Calculated properties

K2Li2TiSe4 (C222) by r2SCANh => onset energy of strong light absorption (abs. coeff. 10/μm) 3.392 eV, R(589 nm) 14.71 %, refractive index at 589 nm 2.244, extinction coefficient k at 589 nm 0.000, refractive index at 193 nm 1.915, extinction coefficient k at 193 nm 1.008
ZrTiSi2O8 (I-4m2) by PBEsol => onset energy of strong light absorption (abs. coeff. 10/μm) 3.067 eV, R(589 nm) 17.07 %, refractive index at 589 nm 2.408, extinction coefficient k at 589 nm 0.000, refractive index at 193 nm 2.058, extinction coefficient k at 193 nm 0.792
As2SSe2 (C2/m) by r2SCAN+D3(BJ) => onset energy of strong light absorption (abs. coeff. 10/μm) 1.198 eV, R(589 nm) 56.88 %, refractive index at 589 nm 5.393, extinction coefficient k at 589 nm 3.026, refractive index at 193 nm 0.617, extinction coefficient k at 193 nm 1.532 [experimental value: As2SSe2 (amorphous): refractive index 2.7 (at 1550 nm)]
kononovite (NaMgSO4F) by PBEsol => onset energy of strong light absorption (abs. coeff. 10/μm) 7.645 eV, R(589 nm) 5.339 %, refractive index at 589 nm 1.601, extinction coefficient k at 589 nm 0.000, refractive index at 193 nm 1.813, extinction coefficient k at 193 nm 0.004
ordered Zn0.75Cd0.25Se (Amm2) by B1WC => onset energy of strong light absorption (abs. coeff. 10/μm) 3.520 eV, refractive index at 193 nm 2.203, extinction coefficient k at 193 nm 1.556
VGe3O8 (Immm) by r2SCAN => onset energy of strong light absorption (abs. coeff. 10/μm) 2.782 eV, R(589 nm) 17.41 %, refractive index at 589 nm 2.432, extinction coefficient k at 589 nm 0.011, refractive index at 193 nm 2.333, extinction coefficient k at 193 nm 0.773
Mg4ZnSTe3Se (P1) by r2SCAN => onset energy of strong light absorption (abs. coeff. 10/μm) 3.672 eV, R(589 nm) 18.02 %, refractive index at 589 nm 2.475, extinction coefficient k at 589 nm 0.000, refractive index at 193 nm 2.117, extinction coefficient k at 193 nm 1.948
AlGa7Ge4O20 (P2) by PBEsol => onset energy of strong light absorption (abs. coeff. 10/μm) 4.451 eV, R(589 nm) 10.18 %, refractive index at 589 nm 1.937, extinction coefficient k at 589 nm 0.000, refractive index at 193 nm 2.070, extinction coefficient k at 193 nm 0.509
Na3BiO4 (I4/mmm) by mBJ => onset energy of strong light absorption (abs. coeff. 10/μm) 2.745 eV, R(589 nm) 13.21 %, refractive index at 589 nm 2.142, extinction coefficient k at 589 nm 0.000, refractive index at 193 nm 1.499, extinction coefficient k at 193 nm 1.072
Mg2NH (Fd-3m) by PBEsol => onset energy of strong light absorption (abs. coeff. 10/μm) 2.645 eV, R(589 nm) 21.96 %, refractive index at 589 nm 2.761, extinction coefficient k at 589 nm 0.088, refractive index at 193 nm 1.936, extinction coefficient k at 193 nm 1.722
Na2Cd2PSb (Cm) by TASK => onset energy of strong light absorption (abs. coeff. 10/μm) 2.272 eV, R(589 nm) 29.43 %, refractive index at 589 nm 3.337, extinction coefficient k at 589 nm 0.321, refractive index at 193 nm 1.200, extinction coefficient k at 193 nm 2.195
FeNiRh4S8 (F-43m) by PBEsol => onset energy of strong light absorption (abs. coeff. 10/μm) 0.286 eV, R(589 nm) 52.47 %, refractive index at 589 nm 3.316, extinction coefficient k at 589 nm 3.046, refractive index at 193 nm 1.710, extinction coefficient k at 193 nm 1.785
Ba4Sr4CuAg3Sb4 (P-43m) by PBEsol => onset energy of strong light absorption (abs. coeff. 10/μm) 0.491 eV, R(589 nm) 41.83 %, refractive index at 589 nm 3.386, extinction coefficient k at 589 nm 2.012, refractive index at 193 nm 0.916, extinction coefficient k at 193 nm 1.611
ZrAuIn (F-43m) by r2SCAN => onset energy of strong light absorption (abs. coeff. 10/μm) 1.220 eV, R(589 nm) 53.84 %, refractive index at 589 nm 4.995, extinction coefficient k at 589 nm 2.709, extinction coefficient k at 193 nm 2.365
SrCa3Zr4O12 (Pm) by PBEsol => onset energy of strong light absorption (abs. coeff. 10/μm) 4.362 eV, R(589 nm) 15.04 %, refractive index at 589 nm 2.267, extinction coefficient k at 589 nm 0.000, refractive index at 193 nm 2.172, extinction coefficient k at 193 nm 1.540
LiTiIrSn (F-43m) by SCAN+rVV10 => onset energy of strong light absorption (abs. coeff. 10/μm) 1.720 eV, R(589 nm) 53.72 %, refractive index at 589 nm 5.931, extinction coefficient k at 589 nm 1.796, refractive index at 193 nm 1.718, extinction coefficient k at 193 nm 2.166
SnSiS2Te2 (P2_1) by rev-vdW-DF2 => onset energy of strong light absorption (abs. coeff. 10/μm) 1.392 eV, R(589 nm) 31.32 %, refractive index at 589 nm 3.221, extinction coefficient k at 589 nm 0.972, refractive index at 193 nm 1.770, extinction coefficient k at 193 nm 1.800
YGa2ScN4 (Pmm2) by HSE06 => onset energy of strong light absorption (abs. coeff. 10/μm) 4.196 eV, R(589 nm) 17.15 %, refractive index at 589 nm 2.414, extinction coefficient k at 589 nm 0.000, refractive index at 193 nm 2.366, extinction coefficient k at 193 nm 2.153
Na5AgAs2 (C2/m) by PBEsol => onset energy of strong light absorption (abs. coeff. 10/μm) 1.458 eV, R(589 nm) 36.07 %, refractive index at 589 nm 3.350, extinction coefficient k at 589 nm 1.428, refractive index at 193 nm 0.809, extinction coefficient k at 193 nm 1.591
Al3Ga5C6 (Pm) by LDA => onset energy of strong light absorption (abs. coeff. 10/μm) 2.721 eV, R(589 nm) 31.85 %, refractive index at 589 nm 3.586, extinction coefficient k at 589 nm 0.123, refractive index at 193 nm 2.497, extinction coefficient k at 193 nm 2.405
MgSO4 (F-43m) by SCAN0 => onset energy of strong light absorption (abs. coeff. 10/μm) 10.98 eV, R(589 nm) 1.999 %, refractive index at 589 nm 1.329, extinction coefficient k at 589 nm 0.000, refractive index at 193 nm 1.383, extinction coefficient k at 193 nm 0.000 [experimental value: MgSO4 (orthorhombic, Cmcm): refractive index 1.56 (at 589 nm, single value)]
TaVO5 (P4/n) by PBEsol => onset energy of strong light absorption (abs. coeff. 10/μm) 3.037 eV, R(589 nm) 21.88 %, refractive index at 589 nm 2.757, extinction coefficient k at 589 nm 0.030, refractive index at 193 nm 1.750, extinction coefficient k at 193 nm 1.510
Sb2SSe2 (C2/m) by rMS-RPBEl => onset energy of strong light absorption (abs. coeff. 10/μm) 1.171 eV, R(589 nm) 55.88 %, refractive index at 589 nm 5.251, extinction coefficient k at 589 nm 2.921, refractive index at 193 nm 0.949, extinction coefficient k at 193 nm 1.621
NaMg2InSe4 (Ama2) by B3PW91 => onset energy of strong light absorption (abs. coeff. 10/μm) 3.807 eV, R(589 nm) 14.44 %, refractive index at 589 nm 2.226, extinction coefficient k at 589 nm 0.000, refractive index at 193 nm 2.645, extinction coefficient k at 193 nm 1.244
zinc-blende ScN by r2SCAN => onset energy of strong light absorption (abs. coeff. 10/μm) 3.019 eV, R(589 nm) 21.20 %, refractive index at 589 nm 2.707, extinction coefficient k at 589 nm 0.000, refractive index at 193 nm 2.790, extinction coefficient k at 193 nm 2.568 [experimental value: ScN (Fm-3m): refractive index 2.46]
Ga2Al3InN6 (P1) by r2SCAN => onset energy of strong light absorption (abs. coeff. 10/μm) 4.084 eV, R(589 nm) 15.95 %, refractive index at 589 nm 2.330, extinction coefficient k at 589 nm 0.000, refractive index at 193 nm 2.950, extinction coefficient k at 193 nm 0.965
LiHfRhPb (F-43m) by r2SCAN => onset energy of strong light absorption (abs. coeff. 10/μm) 1.802 eV, R(589 nm) 51.02 %, refractive index at 589 nm 5.620, extinction coefficient k at 589 nm 1.441, refractive index at 193 nm 0.878, extinction coefficient k at 193 nm 2.766
Be2Si2SbAs3 (C2) by GW (G₀W₀@r2SCAN) => onset energy of strong light absorption (abs. coeff. 10/μm) 2.922 eV, R(589 nm) 31.23 %, refractive index at 589 nm 3.534, extinction coefficient k at 589 nm 0.017, refractive index at 193 nm 1.842, extinction coefficient k at 193 nm 2.980
Li3BiO4 (Fmmm) by mBJ => onset energy of strong light absorption (abs. coeff. 10/μm) 2.817 eV, R(589 nm) 14.54 %, refractive index at 589 nm 2.233, extinction coefficient k at 589 nm 0.000, refractive index at 193 nm 1.745, extinction coefficient k at 193 nm 0.936
Sc2CrO6 (I-42m) by r2SCAN => onset energy of strong light absorption (abs. coeff. 10/μm) 2.699 eV, R(589 nm) 21.82 %, refractive index at 589 nm 2.753, extinction coefficient k at 589 nm 0.000, refractive index at 193 nm 2.240, extinction coefficient k at 193 nm 0.920
K3NaH4S4 (P1) by PBEsol => onset energy of strong light absorption (abs. coeff. 10/μm) 4.980 eV, R(589 nm) 6.844 %, refractive index at 589 nm 1.709, extinction coefficient k at 589 nm 0.000, refractive index at 193 nm 1.976, extinction coefficient k at 193 nm 0.916
ZnAlNO (Pca21) by r2SCAN => onset energy of strong light absorption (abs. coeff. 10/μm) 4.269 eV, R(589 nm) 12.14 %, refractive index at 589 nm 2.070, extinction coefficient k at 589 nm 0.000, refractive index at 193 nm 2.331, extinction coefficient k at 193 nm 0.445